DFT results

| compound | system | functional | remark | result |
|---|---|---|---|---|
| polar orthorhombic (Pca21) HfO2 with Lu on 6.25% of the cation sites and compensating vacancies on 1.56% of the O sites | (111) film at +2% biaxial strain, one quasi-random Hf30Lu2O63 cell, uniform polarization reversal through the tetragonal structure | GGA-PBEsol | not checked against measurements | energy barrier for polarization reversal 47.9 meV per formula unit; energy of the switched state relative to the initial state, with the dopant sites unchanged 8.8 meV per formula unit; c-axis spontaneous polarization, half the polarization change on switching 45.0 μC/cm2 |
| cyclo[CH(O)CH2CH2CHCHCH2CH2CH] adsorbed on Ir(100) | - | rev-vdW-DF2 | this method missed its lab check; some starts fell apart, so it may be short-lived | reaction energy to form it from the gases H₂O, CH₄ and H₂ 6.19 eV |